Cu2InGaS4 [I-42m] | TASK | calculated smallest direct gap 1.080 eV
SiGe [I-4] | MS2 | calculated band gap 0.90 eV; vs lab value: Si0.5Ge0.5 (alloy, amorphous): optical gap 1.45 eV (film, hydrogenated a-Si,Ge:H, about 50 at.% Ge, glow discharge, Tauc plot)
AgGaTe2 (silver gallium telluride) [I-42d], uniaxial strain ∥ [110]: -0.5% | CHGNet 0.3.0 (machine-learned potential) (remark: doubtful: it relaxed to a cell whose proportions differ from the given one's by over 8%) | energy relative to the unstrained cell 0.001 meV/atom | uniaxial stress, positive in tension -0.055 GPa
TaRu3 [I4/mmm] | r²SCAN | bulk modulus 297 GPa
trirutile Ta2VO6, +2% (100) biaxial strain | r²SCAN (remark: not the ground state) | largest spin moment on one atom 2.478 μB | energy relative to the unstrained cell 7.657 meV/atom | mean in-plane stress, positive in tension 5.431 GPa
Pb5CdSe3Te3 [P3m1] | HSE06 | calculated smallest direct gap 1.012 eV
SrPbHf2O6 [Imm2] | MACE-MPA-0 (machine-learned potential) | lowest optical phonon at the zone centre (negative if imaginary) 40.98 cm⁻¹
PtFe6Ni7 [P4/mmm] | PET-OMat-S (machine-learned potential) | formation energy -0.05 eV/atom
In3Ga4AlAs8 [Pm], +1% biaxial strain in the (010) plane | OFR2 | energy relative to the unstrained cell 1.641 meV/atom | mean in-plane stress, positive in tension 1.282 GPa
ordered ZnS0.5Se0.5 [Cm], uniaxial strain ∥ [100]: -1% | Stillinger-Weber (force field) | energy relative to the unstrained cell 0.535 meV/atom | uniaxial stress, positive in tension -0.782 GPa
Lu4Sc2CoO12 [P1] | r²SCAN | density of states within about 0.4 eV of the Fermi level 0.398 states/eV per atom | spin polarisation near the Fermi level -48.60 % | largest spin moment on one atom 1.615 μB
Sr3Sc2HfO9 [P-3m1] | SevenNet-0 (machine-learned potential) | volume 14.2 Å³/atom
Zr3NbAl2C2 [P3m1], using the Zr3NbIn2C2 cell parameters | N12 | calculated band gap 0.00 eV
C12H4F4Cl2O2 [P-1], pressure: 4 GPa | r²SCAN+D3(BJ) | lowest optical phonon at the zone centre (negative if imaginary) 58.58 cm⁻¹
La2CoGa8 [P4/mmm] | PBEsol | density of states within about 0.4 eV of the Fermi level 0.406 states/eV per atom
Pt8Al [I4/mmm] | GFN1-xTB (tight binding) | volume 16.5 Å³/atom